| Crystal | Case | Functional | Remark | Result |
|---|---|---|---|---|
| borosilicate glass (Si₃₀B₈O₇₂ model, Si:B = 15:4) | one triplet O2 molecule, at one cell's lowest site, centred 3.15 Å from the nearest atom of the undisturbed glass, closest contact O to O 3.07 Å, at rest | r²SCAN+rVV10 | the glass is a bond-switching model; the search can miss sites where the gas takes an electron or reacts | ω_harm of the guest (highest mode, fixed host) 1640 1/cm; ω_harm of the guest (2nd highest mode, fixed host) 90 1/cm; 3rd highest harmonic frequency of the guest (host atoms fixed) 90 1/cm; 4th highest harmonic vibrational wavenumber of the guest in the rigid glass 70 1/cm; 5th highest harmonic vibrational wavenumber of the guest in the rigid glass 70 1/cm; 6th highest harmonic vibrational wavenumber of the guest in the rigid glass 30 1/cm |
| non-crystalline Ta₂O₅ | one Ne atom, at one cell's lowest site, centred 2.38 Å from the nearest atom of the undisturbed glass, closest contact Ne to O 2.49 Å, at rest | r²SCAN+rVV10 | a learned potential made the glass | ω_harm of the guest (highest mode, fixed host) 200 1/cm; ω_harm of the guest (2nd highest mode, fixed host) 140 1/cm; 3rd highest harmonic frequency of the guest (host atoms fixed) 80 1/cm |
| amorphous Y2O3 | one H2 molecule, at one cell's bottleneck, in a ring of 3 Y and 3 O atoms, centred 1.68 Å from the nearest atom of the undisturbed glass, closest contact H to O 1.62 Å, at the transition state | r²SCAN+rVV10 | a learned potential made the glass; bonds of the glass change; for the intact gas, which may also react with the glass; counted from a lower form of the glass; a lower path may be missing | ω_harm of the guest (highest mode, fixed host) 3670 1/cm; ω_harm of the guest (2nd highest mode, fixed host) 1490 1/cm; 3rd highest harmonic frequency of the guest (host atoms fixed) 1230 1/cm; 4th highest harmonic vibrational wavenumber of the guest in the rigid glass 790 1/cm; 5th highest harmonic vibrational wavenumber of the guest in the rigid glass 670 1/cm |
| non-crystalline GeS₂ | one CH4 molecule, at one cell's bottleneck, centred 2.38 Å from the nearest atom of the undisturbed glass, closest contact H to S 2.37 Å, at the transition state | r²SCAN+rVV10 | a learned potential made the glass; the top is approximate, as no saddle converged | ω_harm of the guest (highest mode, fixed host) 3200 1/cm; ω_harm of the guest (2nd highest mode, fixed host) 3170 1/cm; 3rd highest harmonic frequency of the guest (host atoms fixed) 3130 1/cm; 4th highest harmonic vibrational wavenumber of the guest in the rigid glass 3020 1/cm; 5th highest harmonic vibrational wavenumber of the guest in the rigid glass 1540 1/cm; 6th highest harmonic vibrational wavenumber of the guest in the rigid glass 1530 1/cm |
| amorphous SnO2 | one H2O molecule, at one cell's lowest site, centred 2.3 Å from the nearest atom of the undisturbed glass, closest contact H to O 1.38 Å, at rest | r²SCAN+rVV10 | a learned potential made the glass; for the intact gas, which may also react with the glass | 7th highest harmonic vibrational wavenumber of the guest in the rigid glass 430 1/cm; 8th highest harmonic vibrational wavenumber of the guest in the rigid glass 370 1/cm; 9th highest harmonic vibrational wavenumber of the guest in the rigid glass 300 1/cm |
| amorphous MgSiO3 | one He atom, at one cell's lowest site, centred 2.76 Å from the nearest atom of the undisturbed glass, closest contact He to O 2.77 Å, at rest | r²SCAN+rVV10 | a learned potential made the glass | ω_harm of the guest (highest mode, fixed host) 190 1/cm; ω_harm of the guest (2nd highest mode, fixed host) 90 1/cm; 3rd highest harmonic frequency of the guest (host atoms fixed) 70 1/cm |
| non-crystalline GeSe₂ | one He atom, at one cell's bottleneck, centred 2.58 Å from the nearest atom of the undisturbed glass, closest contact He to Se 2.72 Å, at the transition state | r²SCAN+rVV10 | a learned potential made the glass | ω_harm of the guest (highest mode, fixed host) 360 1/cm; ω_harm of the guest (2nd highest mode, fixed host) 250 1/cm |
| non-crystalline Sc₂O₃ | one Ar atom, at one cell's bottleneck, centred 2.05 Å from the nearest atom of the undisturbed glass, closest contact Ar to O 2.46 Å, at the transition state | r²SCAN+rVV10 | a learned potential made the glass; bonds of the glass change; the gas only turns or shifts at the saddle; a lower path may be missing | ω_harm of the guest (highest mode, fixed host) 310 1/cm; ω_harm of the guest (2nd highest mode, fixed host) 240 1/cm |
| non-crystalline HfAl₂O₅ | one triplet O2 molecule, at one cell's lowest site, centred 2.19 Å from the nearest atom of the undisturbed glass, closest contact O to O 2.51 Å, at rest | r²SCAN+rVV10 | a learned potential made the glass; the search can miss sites where the gas takes an electron or reacts | ω_harm of the guest (highest mode, fixed host) 1590 1/cm; ω_harm of the guest (2nd highest mode, fixed host) 260 1/cm; 3rd highest harmonic frequency of the guest (host atoms fixed) 230 1/cm; 4th highest harmonic vibrational wavenumber of the guest in the rigid glass 190 1/cm; 5th highest harmonic vibrational wavenumber of the guest in the rigid glass 180 1/cm; 6th highest harmonic vibrational wavenumber of the guest in the rigid glass 90 1/cm |
| amorphous SiBCN with 8% H (modelled as Si28B24N54C8H10) | one Xe atom, at one cell's lowest site, centred 3.09 Å from the nearest atom of the undisturbed glass, closest contact Xe to H 3.10 Å, at rest | r²SCAN+rVV10 | the glass is a bond-switching model | ω_harm of the guest (highest mode, fixed host) 40 1/cm; ω_harm of the guest (2nd highest mode, fixed host) 40 1/cm; 3rd highest harmonic frequency of the guest (host atoms fixed) 20 1/cm |
| SiOₓ (amorphous, x = 1.5, cell formula Si₄₄O₆₆) | one N2 molecule, at one cell's lowest site, centred 3.02 Å from the nearest atom of the undisturbed glass, closest contact N to O 2.94 Å, at rest | r²SCAN+rVV10 | the glass is a bond-switching model | ω_harm of the guest (highest mode, fixed host) 2490 1/cm; ω_harm of the guest (2nd highest mode, fixed host) 140 1/cm; 3rd highest harmonic frequency of the guest (host atoms fixed) 120 1/cm; 4th highest harmonic vibrational wavenumber of the guest in the rigid glass 110 1/cm; 5th highest harmonic vibrational wavenumber of the guest in the rigid glass 100 1/cm; 6th highest harmonic vibrational wavenumber of the guest in the rigid glass 80 1/cm |
| amorphous Zr2Al2O7 | one Ne atom, at one cell's bottleneck, in a ring of 3 Al, 2 Zr and 5 O atoms, centred 1.2 Å from the nearest atom of the undisturbed glass, closest contact Ne to O 2.11 Å, at the transition state | r²SCAN+rVV10 | a learned potential made the glass; bonds of the glass change; counted from a lower form of the glass | ω_harm of the guest (highest mode, fixed host) 480 1/cm; ω_harm of the guest (2nd highest mode, fixed host) 300 1/cm |
| amorphous hydrogenated silicon carbonitride (a-SiCN:H) containing 21 at.% hydrogen (Si₄₆N₃₂C₂₆H₂₈ model) | one CH4 molecule, at one cell's bottleneck, in a ring of 10 Si, 6 C and 4 N atoms, centred 1.82 Å from the nearest atom of the undisturbed glass, closest contact H to H 1.73 Å, at the transition state | r²SCAN+rVV10 | the glass is a bond-switching model; for the intact gas, which may also react with the glass | 7th highest harmonic vibrational wavenumber of the guest in the rigid glass 1340 1/cm; 8th highest harmonic vibrational wavenumber of the guest in the rigid glass 1340 1/cm; 9th highest harmonic vibrational wavenumber of the guest in the rigid glass 1330 1/cm; 10th highest harmonic vibrational wavenumber of the guest in the rigid glass 590 1/cm; 11th highest harmonic vibrational wavenumber of the guest in the rigid glass 400 1/cm; 12th highest harmonic vibrational wavenumber of the guest in the rigid glass 340 1/cm |
| amorphous SiO₂ with one OH group per six Si atoms (Si₃₆O₇₅H₆ model) | one NH3 molecule, at one cell's bottleneck, centred 2.04 Å from the nearest atom of the undisturbed glass, closest contact H to O 2.18 Å, at the transition state | r²SCAN+rVV10 | the glass is a bond-switching model; one of the path's saddles is unconfirmed, so the barrier may be too low; a lower path may be missing | 7th highest harmonic vibrational wavenumber of the guest in the rigid glass 350 1/cm; 8th highest harmonic vibrational wavenumber of the guest in the rigid glass 260 1/cm; 9th highest harmonic vibrational wavenumber of the guest in the rigid glass 170 1/cm; 10th highest harmonic vibrational wavenumber of the guest in the rigid glass 130 1/cm |
| Si₅₂N₅₆H₁₆ supercell representing Si-rich amorphous SiN:H with 13 at% H | one H2 molecule, at one cell's lowest site, centred 2.09 Å from the nearest atom of the undisturbed glass, closest contact H to H 2.10 Å, at rest | r²SCAN+rVV10 | the glass is a bond-switching model | ω_harm of the guest (highest mode, fixed host) 4380 1/cm; ω_harm of the guest (2nd highest mode, fixed host) 510 1/cm; 3rd highest harmonic frequency of the guest (host atoms fixed) 320 1/cm; 4th highest harmonic vibrational wavenumber of the guest in the rigid glass 300 1/cm; 5th highest harmonic vibrational wavenumber of the guest in the rigid glass 230 1/cm; 6th highest harmonic vibrational wavenumber of the guest in the rigid glass 120 1/cm |
| non-crystalline Y₂Si₂O₇ | one H2O molecule, at one cell's lowest site, centred 2.55 Å from the nearest atom of the undisturbed glass, closest contact H to O 1.66 Å, at rest | r²SCAN+rVV10 | a learned potential made the glass; for the intact gas, which may also react with the glass | ω_harm of the guest (highest mode, fixed host) 3380 1/cm; ω_harm of the guest (2nd highest mode, fixed host) 3110 1/cm; 3rd highest harmonic frequency of the guest (host atoms fixed) 1590 1/cm; 4th highest harmonic vibrational wavenumber of the guest in the rigid glass 910 1/cm; 5th highest harmonic vibrational wavenumber of the guest in the rigid glass 790 1/cm; 6th highest harmonic vibrational wavenumber of the guest in the rigid glass 730 1/cm |